Formula; Case; Theory; Remark; Result
Si(111), with one OH on each top Si atom; ordered monolayer of the silanetriol C8H20O3Si (O-H* + R-Si(OH)3 → O-Si(OH)2R* + H2O, R = octyl), grafting density 3.13 molecules/nm², 2 per simulation cell; BEEF-vdW on rev-vdW-DF2 geometries; "not checked against measurements; the silanes aren't cross-linked"; SAM formation energy per molecule vs the unfunctionalized surface and gas-phase precursor (negative if exothermic) -1.20 eV
bare β-Mo₂N(001); ordered monolayer of the carboxylic acid C9H18O2 (R-COOH → RCOO* + ½ H2, R = octyl), grafting density 5.54 molecules/nm², 1 per simulation cell; optB88-vdW on rev-vdW-DF2 geometries; "not checked against measurements; r2SCAN+rVV10's magnetism here may be an artefact; the uncoated surface has a lower, rebuilt form"; SAM formation energy per molecule vs the unfunctionalized surface and gas-phase precursor (negative if exothermic) -3.41 eV
clean RuAl(110) surface; ordered monolayer of the alkyne C6H10 (R-C≡CH → RCC* + ½ H2, R = butyl), grafting density 3.99 molecules/nm², 1 per simulation cell; rev-vdW-DF2; "not checked against measurements; r2SCAN+rVV10's magnetism here may be an artefact"; "SAM formation energy per molecule vs the unfunctionalized surface and gas-phase precursor (negative if exothermic) -2.54 eV; monolayer formation energy per unit area from the uncoated surface and the gas (negative if favourable) -10.1 eV/nm²; work function of the bare surface 4.95 eV"
uncoated rutile-phase TiO₂(110); ordered monolayer of the thiol C12H23F3S (R-SH → RS* + H*, R = 12,12,12-trifluorododecyl, H* on a surface anion), grafting density 3.49 molecules/nm², 2 per simulation cell; BEEF-vdW on rev-vdW-DF2 geometries; "not checked against measurements; sensitive to the slab's thickness"; SAM formation energy per molecule vs the unfunctionalized surface and gas-phase precursor (negative if exothermic) -1.01 eV
Ir(111) (clean surface); ordered monolayer of the phosphonic acid C8H19O3P (R-PO(OH)2 → RPO3* + H2, R = octyl), grafting density 3.93 molecules/nm², 1 per simulation cell; rev-vdW-DF2; "not checked against measurements; a thicker slab probably binds a little more strongly"; "SAM formation energy per molecule vs the unfunctionalized surface and gas-phase precursor (negative if exothermic) -1.45 eV; monolayer formation energy per unit area from the uncoated surface and the gas (negative if favourable) -5.7 eV/nm²"
α-Al₂O₃ (surface orientation (11̄02), no adsorbates); ordered monolayer of the carboxylic acid C11H5F17O2 (R-COOH → RCOO* + H*, R = 1H,1H,2H,2H-perfluorodecyl, H* on a surface anion), grafting density 3.08 molecules/nm², 3 per simulation cell; rev-vdW-DF2; not checked against measurements; "SAM formation energy per molecule vs the unfunctionalized surface and gas-phase precursor (negative if exothermic) -3.65 eV; monolayer formation energy per unit area from the uncoated surface and the gas (negative if favourable) -11.2 eV/nm²"
Al(111) (clean surface); ordered monolayer of the carboxylic acid C7HF5O2 (R-COOH → RCOO* + ½ H2, R = pentafluorophenyl), grafting density 2.9 molecules/nm², 1 per simulation cell; BEEF-vdW on rev-vdW-DF2 geometries; "not checked against measurements; a thicker slab binds a little more weakly"; SAM formation energy per molecule vs the unfunctionalized surface and gas-phase precursor (negative if exothermic) -2.01 eV
bare tetragonal SrTiO3(001), SrO-ended; ordered monolayer of the alcohol C10H5F17O (R-OH → RO* + H*, R = 1H,1H,2H,2H-perfluorodecyl, H* on a surface anion), grafting density 2.2 molecules/nm², 2 per simulation cell; BEEF-vdW on rev-vdW-DF2 geometries; not checked against measurements; SAM formation energy per molecule vs the unfunctionalized surface and gas-phase precursor (negative if exothermic) -2.03 eV